Computed values

- Ba2H3Br (P-3m1), Cl substituting for Br, 1 in 9: B1WC computed largest E_g near the Fermi energy 3.090 eV, computed E_LUMO − E_HOMO 3.090 eV
- Li₂YO₆I (R3̄, no. 148), (112̄0) slab, 7.7 Å thin film: SG4 (remark: doubtful: it includes the strain energy of another functional's geometry) specific surface energy 1.45 J/m²
- Ti₆CO₂ (Pnnm, no. 58): MACE-MPA-0 (machine-learned potential) ΔH_f -1.50 eV per atom
- potassium cadmium bismuth chloride KCdBiCl₆ (P312, no. 149): DFT-r2SCAN atomic volume 31.5 Å³/atom